RbYO2 [P63/mmc] by DFT (PBEsol) -> lowest optical phonon frequency at Γ (imaginary shown as negative) 51.83 cm^-1, Tr(κ_L)/3 at 300 K 7.844 W/(m K), lattice thermal conductivity perpendicular to the c axis at 300 K 9.179 W/(m K), c-axis lattice thermal conductivity at 300 K 5.175 W/(m K), mean phonon thermal conductivity κ_ph at 300 K, excluding phonon-isotope scattering 7.918 W/(m K), ε_∞ (isotropic average) 3.786
BaSrZnWO6 [F-43m] by LDA+U -> lowest optical phonon frequency at Γ (imaginary shown as negative) -102.0 cm^-1
ordered AlAs0.2Sb0.8 [R3m], under 1.5 GPa by HSEsol -> lowest optical phonon frequency at Γ (imaginary shown as negative) 39.91 cm^-1
GeTe2 [P21/c], at 6 GPa by DFT (LDA) -> lowest optical phonon frequency at Γ (imaginary shown as negative) 12.18 cm^-1